Computed values

With r2SCAN+rVV10, we obtain for CsGeAt3 in R3m a formation energy of -0.75 eV/atom.
Calculations on ordered FrBr0.5Cl0.5 in R-3m with r2SCAN+rVV10 yield a formation energy of -2.08 eV/atom.